At the r2SCAN level, Sr2CuZn3Sn4 (P-4m2, no. 115) shows a colour CIELAB (L*) of 77, a colour CIELAB (a*) of -3, a colour CIELAB (b*) of -4 and a colour CIELAB (C*) of 5.

According to r2SCAN, Sc5CAs2 (Pbam, no. 55) has a mean interband ε2 from 800 to 2500 nm of 24.

At the r2SCAN level, Hf3Pt5 (P4/mmm, no. 123) shows a mean Bader charge (Hf) of 1.91 e and a mean Bader charge (Pt) of -1.15 e.

According to r2SCAN, ZrFeIrGa (F-43m) has a formation energy of -0.50 eV per atom.

At the r2SCAN level, La2YCu6 (P6/mmm, no. 191) (remark: metallic, and in good metals electrons carry most of the heat) shows a bulk over shear modulus of 3.96, a longitudinal sound speed of 3.82 km/s, a transverse sound speed of 1.66 km/s, a mean sound speed of 1.87 km/s, a Debye temperature of 206 K and a minimum lattice thermal conductivity of 0.54 W/(m K).

According to r2SCAN, Zr3AuO (Cmcm) has a reflectance (450 nm) of 53 %, a reflectance (550 nm) of 57 %, a reflectance (633 nm) of 56 % and a reflectance (650 nm) of 57 %.

At the r2SCAN level, Pt3In2As (Cmcm) shows a reflectance (450 nm) of 50 %, a reflectance (550 nm) of 56 %, a reflectance (633 nm) of 60 % and a reflectance (650 nm) of 61 %.

At the r2SCAN level, CaPbCr2O8 (P-3m1, no. 164) shows a hole mass (in the ab plane) of 4.0 m_e and a hole mass (along c) of 1.7 m_e.

At the r2SCAN level, ZnIn2F4 (I4/mmm, no. 139) shows a nearest neighbours (Zn–F) of 1.99 Å and a nearest neighbours (In–F) of 2.87 Å.

According to r2SCAN, C13H11BrO5 (P-1, no. 2) has a r2SCAN gap without the coupling of 2.54 eV.

At the r2SCAN level, gallium niobate (P2/c, no. 13) shows a bulk modulus of 214 GPa.

According to r2SCAN, CaGe2O5 (P-1, no. 2) has an electron density of states mass of 0.36 m_e, an effective density of conduction states at 300 K of 5.4e+18 per cm³, a distance to the next conduction band of 2.43 eV, a hole mass of 3.5 m_e, a hole density of states mass of 6.1 m_e and an effective density of valence states at 300 K of 3.8e+20 per cm³.

At the r2SCAN level, CaPd7Bi2 (I4/mmm) shows a states at the Fermi level per eV per atom of its element (Ca 3d) of 0.14, a states at the Fermi level per eV per atom of its element (Pd 4d) of 0.12, a states at the Fermi level per eV per atom of its element (Bi 6s) of 0.051 and a states at the Fermi level per eV per atom of its element (Bi 6p) of 0.31.

According to r²SCAN+rVV10, C3H8Cl5N2NaO2Os (P-1, no. 2) has a bulk over shear modulus of 2.42, a longitudinal sound speed of 3.04 km/s, a transverse sound speed of 1.57 km/s, a mean sound speed of 1.76 km/s, a Debye temperature of 222 K and a minimum lattice thermal conductivity of 0.62 W/(m K).

At the r2SCAN level, Ba2Au3ZnGe4 (P-4m2, no. 115) shows an interband ε2 (0.5 eV) of 56, an interband ε2 (0.75 eV) of 29, an interband ε2 (1 eV) of 20, an interband ε2 (1.25 eV) of 19, an interband ε2 (1.5 eV) of 18 and an interband ε2 (2 eV) of 12.

According to r2SCAN, Sr4N2Se (Cmcm) has an energy above hull of 29 meV/atom, a cohesive energy of 3.89 eV/atom and a density of 4.50 g/cm³.